r2SCAN+rVV10 predicts that Li-substituted polar orthorhombic Hf₀.₅Zr₀.₅O₂ with Li on 6.25% of cation sites and 4.69% of the O sites vacant to compensate it (fully relaxed, one Hf₁₅Zr₁₅Li₂O₆₁ SQS, uniform shift-across (SA) switching path through Pbcm, O passing through the cation planes) (remark: the polar phase is strongly distorted) has an average displacement of the anions with respect to the cations of 0.828 Å and an average effective charge carried by an anion during switching of -1.89 e.

r2SCAN-D4/SMD//B3LYP-D4 predicts that the aqueous cleavage of the Si-N bond of Si(OPO(OH)2)(OH)2-NHSiH3 (a cluster model of nitride in phosphoric acid) by HF with H3PO4 (3 extra explicit H2O, [preassociated etchant] = 1 M, associative mechanism) (remark: this method missed its lab check) has a free energy of the pre-reaction complex with respect to the isolated reactants at 25 °C of -13.9 kJ/mol, a Gibbs free energy change at 25 °C from the separated reactants to transition state 1 (Si-O bond-forming step) of 12.6 kJ/mol, a free energy of intermediate 1 (adduct) at 25 °C with respect to the separated reactants of -20.6 kJ/mol, a ΔG(TS2, Si–F formation + H transfer) vs. separated reactants at 25 °C of 4.6 kJ/mol, a ΔG(IM2) relative to isolated reactants (adduct, T = 25 °C) of -54.7 kJ/mol and a Gibbs energy ΔG of the Si–O bond-breaking transition state TS3 at 25 °C referenced to infinitely separated reactants of -4.6 kJ/mol.

r2SCAN+rVV10 gives the etch step *Sn + *OH + HF(g) → *Sn-F + H2O(g) (HF turning OH into H2O) on hydroxylated rutile SnO2(110), with 4.7 terminal OH and 4.7 bridging OH per nm² (simulation cell of 1.29 nm²) (remark: sensitive to the slab's thickness) a change in zero-point energy upon adsorption, before reaction of 0.04 eV and a zero-point contribution to ΔE_rxn from separated reactants to separated products of 0.01 eV.

transition-state theory on rev-vdW-DF2//r2SCAN+rVV10 gives the reaction O-Fe(C5H5)* + N2H4 → O-Fe(NHNH2)* + CpH (co-reactant's ligand exchange; following O-H* + FeCp2 → O-Fe(C5H5)* + CpH; the grafted Fe is bonded to one O and one OH of the surface) on α-cristobalite SiO2(101) with 4.9 single silanols per nm² (1.63 nm² cell) (remark: r2SCAN+rVV10 missed its lab check on barriers; a lower path may exist; the products lie above the transition state) a log rate (base 10, s⁻¹ per free site) with the gas at 1 Torr as the initial state, at 200 °C of -1.3, a log rate (base 10, s⁻¹ per free site) with the gas at 1 Torr as the initial state, at 300 °C of -0.9, a log rate (base 10, s⁻¹ per free site) with the gas at 1 Torr as the initial state, at 400 °C of -0.6, a log k (base 10, s⁻¹) referenced to the adsorbed state, T = 100 °C of -3.4, a log k (base 10, s⁻¹) referenced to the adsorbed state, T = 200 °C of -0.1 and a log k (base 10, s⁻¹) referenced to the adsorbed state, T = 300 °C of 2.1.

r2SCAN+rVV10 predicts that La-substituted polar orthorhombic Hf₀.₂₅Zr₀.₇₅O₂ with La on 12.5% of cation sites and 3.12% of the O sites vacant to compensate it (fully relaxed, one Zr₂₁Hf₇La₄O₆₂ SQS, uniform shift-across (SA) switching path through Pbcm, O passing through the cation planes) (remark: not checked against measurements; the polar phase is strongly distorted; includes an atom's hop to another site) has a ferroelectric switching energy barrier of 173.6 meV per formula unit, a reaction energy of polarization switching, E_final − E_initial, without dopant rearrangement of 29.0 meV per formula unit and a P_sp (half the switching charge along c) of 74.9 μC/cm².

r2SCAN ΔSCF on r2SCAN+rVV10 geometries gives an S atom (bonded to C, and to Hf of the surface) of intact adsorbed COS on hydroxylated (1̄11) surface of monoclinic HfO₂ with 2.3 terminal and 2.3 bridging OH groups per nm² (0.76 nm⁻² coverage) (remark: its lab check passed, but had no case like this; at best metastable, as a reacted form is lower) a S 2p3/2 binding energy (referenced to the vacuum level of the adsorbate-free surface, calibrated to one measured line) of 167.21 eV.

r²SCAN gives an In atom (bonded to 5 O; to 6 O without the defect; 2.66 Å from the defect) at an O vacancy (charge 0; the missing O was bonded to 4 In; nearest metals In at 1.7 Å, In at 2.0 Å, In at 2.3 Å, In at 2.7 Å and In at 3.4 Å) in non-crystalline In₂O₃ (remark: such values missed their lab check, which had only other elements; a learned potential made the glass) a ¹¹⁵In quadrupolar coupling constant C_Q of 146 MHz and an asymmetry η_Q of the quadrupole coupling tensor of 0.35.

HSE06 predicts that fluorine at the oxygen position paired with hafnium at the lanthanum position in A-type La₂O₃ (charge -1, spin 1/2, on the O site with 6 La at a mean 2.73 Å, about C1 symmetry, nucleus: O with 4 La at 2.32 to 2.39 Å, 2.37 Å from the atom with the most spin) (remark: the cell is far too small for this state) has a principal component of A(¹⁷O) with the smallest absolute value of 1.36 MHz, a principal component of A(¹⁷O) with the second-largest magnitude of 1.53 MHz, an oxygen-17 hyperfine interaction tensor eigenvalue farthest from zero of -10.3 MHz and a core spin-polarisation contribution to A_iso(¹⁷O) of 2.80 MHz.

HSE06 on r2SCAN+rVV10 geometries gives Sr-substituted polar orthorhombic HfO₂ with Sr on 6.25% of cation sites and 3.12% of the O sites vacant to compensate it ((001) film with ε_xx = ε_yy = +2% in the film plane, one Hf₃₀Sr₂O₆₂ SQS supercell, homogeneous reversal via space group Pbcm, O atoms traversing the cation planes) (remark: not checked against measurements) a ferroelectric switching energy barrier of 174.8 meV per formula unit.

PBEsol on HSE06 geometries predicts that an aluminum monovacancy paired with a hydrogen interstitial in theta-Al₂O₃ (charge 0, spin 1, on the Al site with 4 O at a mean 1.77 Å, about C1 symmetry, nucleus: Al with 6 O at 1.81 to 1.97 Å, part of the defect, 3.53 Å from the atom with the most spin) (remark: the isotropic part lacks core polarization) has a ²⁷Al isotropic hyperfine coupling constant of -9.59 MHz and a b(²⁷Al) = (A_∥ − A_iso)/2 of 0.25 MHz.

r2SCAN+rVV10//rev-vdW-DF2 predicts that adsorbed CH₃ on IrAl(110) (mixed Al/Ir termination, Al precoverage 9.8 nm⁻²) (in-plane cell area 1.02 nm²) (remark: the same calculation in rev-vdW-DF2 missed its lab check on clean surfaces; the search may have missed a lower arrangement of the layer) has an energy of adsorption (negative = exothermic) of -2.84 eV and an adsorption energy relative to that on the clean surface (positive = destabilized) of -0.91 eV.

PBEsol on rescaled r2SCAN geometries predicts that an excess argon atom in a-Ti₃₅Si₂₂N₄₃ (in one cell, at the highest saddle of the easiest endless path, with nearby atoms Ti 2.49, N 2.51, Ti 2.52, N 2.56, Si 2.56, Si 2.63, N 2.68, N 2.68, N 2.78, Ti 3.00 Å away, without zero-point energy) (remark: not checked against measurements; for H in metallic glasses such barriers are mostly above the measured ones; a learned potential made the glass) has an activation energy of permeation per atom, from Ar gas of 6.87 eV.

ωB97X-D3(BJ) gives the gas-phase oxidative addition IrH(PF3)3 + HCl → IrH2Cl(PF3)3 a q(Ir) (Hirshfeld, product) of -0.12 e.

r2SCAN+rVV10 predicts that the etch step (*Ge)SiI3 + HCl(g) → *GeH + SiI3Cl(g) (HCl breaking the last Si-Ge back bond) on Ge(111), with one H on each top Ge atom (1.25 nm² cell) has a Si-Cl distance at the transition state (a bond that the reaction forms) of 2.95 Å, a Ge-H distance at the transition state (a bond that the reaction forms) of 1.94 Å, a chlorine–hydrogen separation in the transition state for the bond that breaks of 1.82 Å, a silicon–germanium separation in the transition state for the bond that breaks of 3.12 Å and a lower bound on the magnitude of the TS imaginary frequency of 766 cm-1.

r²SCAN gives Ni at the Ru/Ti coincidence interface (Ru(0001) ∥ Ti(0001)) (1 solute per 1.01 nm², 16:13 surface unit cell match, twist angle 13.9°, Ti strain 2.2% and 2.2%) (remark: this method missed its lab check; an idealized interface, with no sites tried inside the Ti; the conductor would break within itself first) a Rice-Wang embrittlement energy per solute atom, signed negative for embrittlers and positive for cohesion enhancers, solute ending up on the Ru fracture surface of 0.19 eV and a Δ(2γ_int), solute on the Ru fracture surface of 0.03 J/m2.

rev-vdW-DF2//r2SCAN+rVV10 gives the ligand transfer F* + BBr3 → Br* + BFBr2, which hands Br to a top Al atom (originally bonded to 4 F and 2 O) on AlOF in the amorphous phase (surface area of 1.39 nm² per cell) (remark: r2SCAN+rVV10 missed its lab check on barriers; a lower path may exist; includes a rearrangement after desorption; one site of one small amorphous model; the saddle may be that of another motion; the starting site has a lower form) a maximum energy climb along the path through desorption, from any state to a later one of 0.85 eV.

B2GP-PLYP-D3(BJ)//ωB97X-D3(BJ) predicts that the gas-phase dissociation MnCp(CO)2(OH2) → MnCp(CO)2 + H2O (remark: not checked against measurements; a ground state's spin is unsure; spin-contaminated) has a bond dissociation energy (BDE) at 0 K of 1.25 eV.

r2SCAN+rVV10 on r2SCAN geometries gives the recoil ejection of O from the surface of unterminated amorphous InGaZnO₄ (O recoil perpendicular to and away from the surface, site 0.38 Å below the outermost atom, 2 O–Ga surface bonds, cell area 1.16 nm², 0 K) (remark: not checked against measurements; a learned potential made the glass) a neutral O removal energy at frozen geometry of 6.28 eV.

LAK ΔSCF on r2SCAN geometries predicts that an O atom (bonded to 1 H at 0.98 Å, 1 Ti at 2.18 Å and 2 Zr at 2.32 to 2.50 Å; bonded to the added H; 2.0 Å into the amorphous ZrO2 from the electrode's outer plane) at interstitial H (2.0 Å into the amorphous ZrO2 from the electrode's outer plane) in a stack of amorphous ZrO₂ sandwiched between TiN(001) electrodes with 5.2 additional O atoms/nm² (remark: atoms' shifts narrowly missed their lab check; one small model of the interface) has a ΔE_B(O 1s) relative to the same atom in the defect-free system of 2.02 eV.

HSE06-D3(BJ)//r2SCAN+rVV10 with a ωB97M-V cluster correction gives the reaction NH2(g) + H* → NH3(g) (abstraction by a radical) at a surface C atom on H-covered diamond(001)-2×1 (1.01 nm² cell) (remark: r2SCAN+rVV10 missed its lab check on barriers) a barrier height referenced to the adsorbed state of 0.41 eV, an apparent barrier referenced to separated reactants of 0.29 eV, a reverse activation energy from the adsorbed products of 0.65 eV and an overall barrier height, largest energy difference between any state and a later, higher one, counting desorption of 0.41 eV.

harmonic transition-state theory on RPBE//rev-vdW-DF2 predicts that the bond-breaking step that turns adsorbed CH₃CH(CH₂)N into adsorbed CH₃CH(CH)N plus hydrogen adatom on Co/Si-terminated CoSi₂(110) has a log10(k_f/s⁻¹) at 200 °C of 8.9, a log10(k_f/s⁻¹) at 300 °C of 9.7, a log10(k_f/s⁻¹) at 400 °C of 10.2 and a log10 k_b (s⁻¹ per site, unit coverages) at 300 °C of 10.2.

HISS predicts that C-on-Si substitution near the SiO₂/4H-SiC interface in polar-face model 3 (0.8 Å into 4H-SiC from interface 1, the Si face (0001) against SiO₂, site bonded to 3 C + 1 O) (remark: one site in one model; its rebonding leaves an atom further out short of a bond; the same calculation in HSE06 missed its lab check) has a +2/0 trap level above the valence band edge of 4H-SiC of 0.42 eV.

HSE06 gives palladium at the zirconium position in hafnium zirconium oxide HfZrO₄ (Cmmm, no. 65) (remark: a charge may not be stable) an emission linewidth at 300 K for electron capture by the -1 charge state of 0.79 eV.

HSE06 on r2SCAN geometries predicts that an O atom (bonded to 3 In, 1 Ga and 1 Zn; to 2 In and 1 Ga without the defect; 3.88 Å from the defect) at an O vacancy (charge +2; the missing O was bonded to 3 In and 1 Zn; nearest metals In at 2.1 Å, In at 2.4 Å, In at 2.7 Å, Zn at 2.8 Å and Zn at 3.4 Å) in amorphous mixed oxide of indium, gallium and zinc in the atomic proportions 2:1:3 (remark: such values missed their lab check; a learned potential made the glass; includes a lasting rearrangement of the glass) has a ¹⁷O NMR quadrupolar coupling parameter C_Q of -2.04 MHz.

r2SCAN+rVV10//rev-vdW-DF2 predicts that Al–N(CH₃)₃ bond cleavage, Al(N(CH₃)₃)* → Al* + N(CH₃)₃*, on Al/Ru-terminated RuAl (110) (remark: this method puts whole depositions too far uphill; the slab's lower magnetic state isn't used) has a ΔE of reaction with adsorbates at infinite separation of 0.23 eV.

r2SCAN molecular dynamics predicts that the recoil ejection of Ru from the surface of initially adsorbate-free Ru(0001) slab with O added at an areal density of 7.9 nm⁻² (single MD trajectory, 11.2 eV outward normal recoil of Ru (9 Ru-Ru, 2 Ru-O surface bonds, depth 1.16 Å below the top atom), cell area 0.76 nm², 0 K) has an outward z-displacement of Ru at time 118.82 fs of 3.54 Å, an outward z-displacement of Ru at time 154.82 fs of 4.01 Å and an outward z-displacement of Ru at time 208.81 fs of 4.52 Å.

r²SCAN gives palladium diffusion along the coincidence-site-lattice interface between copper (111) and titanium-terminated TiN(111) (4:3 surface unit cells, twist angle 30°, in-plane strain in TiN of -2.4% and -2.4%) (remark: this method missed its lab check; an idealized interface) a migration barrier of the Pd_Cu–V_Cu complex in the [1̄01] direction of 0.68 eV and a migration barrier of the Pd_Cu–V_Cu complex in the [12̄1] direction of 0.68 eV.

PBEsol predicts that Ruddlesden-Popper Ca4Ti3O10 ((001) film at +2% biaxial strain, space group Pc, the ideal Ruddlesden-Popper cell's axes a ≤ b, single domain at 0 K and fixed strain) (remark: the same calculation in r2SCAN+rVV10 missed its lab check; the Ruddlesden-Popper cell can't hold tilts that may lower it; the cell is polar, so this may be a frozen ferroelectric's response) has a smallest eigenvalue of the static dielectric tensor of 29.2, an intermediate principal component of the diagonalized static dielectric tensor of 74.8 and a highest principal value of the static permittivity tensor of 80.3.

ωB97M-V/SMD//B3LYP-D4 predicts that the second transition state in the aqueous cleavage of the Si-N bond of Si(OH)3-NH2 (a cluster model of silicon nitride) by HF2⁻ (4 further explicit waters, etchant at 1 mol/L, associative path; at this point: Si-N breaks) has a bond order (Wiberg) of the Si–N linkage to the departing fragment of 0.23, an IAO charge on the central Si atom of 1.93 e and an intrinsic atomic orbital (IAO) charge of the departing nitrogen of -0.80 e.

LAK + Landauer transport gives the F-decorated Σ9 (221)[11̄0] symmetric tilt grain boundary in fcc Ir (dopant on Ir site, 4.51 dopant atoms/nm²) (remark: the same calculation in r2SCAN missed its lab check on pure metals' clean boundaries; the solute changed the boundary's structure; may not be converged) a RA_doped − RA_clean of 0.199 fΩ m², a RA of 0.874 fΩ m², a 1 − T̄ (T̄ = mean electron transmission probability) of 62.7 % and an area-normalized Landauer conductance of 0.7178 ×10¹⁵ S/m².

transition-state theory on PBEsol gives a single S adatom on Zr(0001) (remark: the same calculation in r2SCAN+rVV10 missed its lab check on barriers; the prefactor is assumed, and may be tenfold off) a rate constant k_hop(25 °C) per path, easiest direction of 5.4e+10 s⁻¹ and a rate constant k_hop(100 °C) per path, easiest direction of 1.7e+11 s⁻¹.

PBEsol predicts that polar orthorhombic (Pca21) HfO2 with Sc on 12.5% of the cation sites and compensating vacancies on 3.12% of the O sites (clamped to the polar phase's (001) plane at 0% biaxial strain, in its own lowest orientation, one quasi-random Hf28Sc4O62 cell) (remark: not checked against measurements) has an energy above the polar Pca2_1 film of 0.0 meV per formula unit.